Simulation summary

| Formula | Symmetry | Case | Functional | Remark | Result |
|---|---|---|---|---|---|
| VNi5 | F-43m | - | r²SCAN+rVV10 | - | energy of formation 0.01 eV per atom |
| SrCuLaSe3 | P21/m, #11 | - | PET-OMAD-S+D3(BJ) (machine-learned potential) | - | lowest optical phonon at the zone centre (negative if imaginary) 40.18 cm⁻¹; mean lattice thermal conductivity at 300 K 1.435 W/(m K); mean lattice thermal conductivity at 300 K with a single isotope of each element 1.443 W/(m K) |
| KRbS | P42/mmc, #131 | - | PET-OMAD-S (machine-learned potential) | - | bulk modulus 19 GPa |
| SrCaZr2O6 | Pmc21, #26 | - | DFT-HSE06 | - | volume 13.3 Å³ per atom |
| Sc2SiGeSe6 | R3, #146 | - | MS2 | doubtful: it includes the strain energy of another functional's geometry | energy of formation -1.09 eV per atom |
| MgScIrPt | F-43m, #216 | - | PET-OMAD-S (machine-learned potential) | - | volume 15.7 Å³ per atom |
| Mg2Y | Fd-3m, #227 | - | DFT-r2SCAN | - | density of states within about 0.2 eV of the Fermi level 0.973 states/eV per atom; Drude plasma energy (mean over directions) 3.817 eV; resistivity times mean free path, ρλ (mean over directions) 13.02 10⁻¹⁶ Ω m² |
| Mg2Zn3Se4Te | R3m, #160 | - | r²SCAN+rVV10 | doubtful: it includes the strain energy of another functional's geometry | energy of formation -0.94 eV per atom |
| Mo2NiAl3 | R-3m, #166 | - | MS-B86bl | - | calculated band gap 0.00 eV |
| CsZnAs | C2/m, #12 | - | DFT-r2SCAN | - | shortest distance from As to its first shell of neighbours 2.419 Å; longest distance from As to its first shell of neighbours 2.602 Å |
| HfZrInAl | P4mm, #99 | - | HSEsol | - | calculated band gap 0.00 eV |
| Sc2InN3 | Immm, #71 | -0.8% biaxial strain in the (010) plane | DFT-PBEsol | - | volume 11.6 Å³ per atom |
| Ca2Y4SO7 | R3m | - | DFT-PBEsol | - | calculated smallest direct gap 3.380 eV |
| Cd2Pb2P3Sb | C2, #5 | - | DFT-r2SCAN | without LO-TO splitting | top optical phonon 291 cm⁻¹ |
| HfAuCoZn | F-43m, #216 | - | DFT-HSE06 | not the ground state | calculated band gap 0.00 eV |
| Pd3In2Ge | P6/mmm, #191 | - | DFT-PBEsol | - | lowest optical phonon at the zone centre (negative if imaginary) -107.3 cm⁻¹ |
| LaRhNiP2 | I-4m2, #119 | - | DFT-PBEsol | - | volume 15.7 Å³ per atom |
| PdNiCu4 | P4/mmm, #123 | - | r²SCAN+rVV10 | - | energy of formation -0.01 eV per atom |
| Cu3Au-type Ni3Sn | - | - | WC | - | density of states within about 0.2 eV of the Fermi level 0.699 states/eV per atom; mean Fermi velocity 1.469 10⁵ m/s |
| Sr2CuCoSi2 | P-4m2, #115 | - | DFT-PBEsol | - | transverse speed of sound in a polycrystal 2.226 km/s; elastic Debye temperature 259.1 K |
| SrTiBr6 | R-3m, #166 | - | DD-RSH-CAM | - | calculated smallest direct gap 4.707 eV |
| Al3PAs2 | Imm2, #44 | +3% biaxial strain in the (001) plane, other dimensions held | DFT-PBEsol | - | energy relative to the unstrained cell 19.96 meV/atom; mean in-plane stress, positive in tension 4.572 GPa |
| Al6TeO12 | R-3 | - | DFT-PBEsol | - | bulk modulus 221 GPa |
| Al2SeSBr2 | P-1, #2 | - | r²SCAN+D3(BJ) | - | energy of formation -1.30 eV per atom |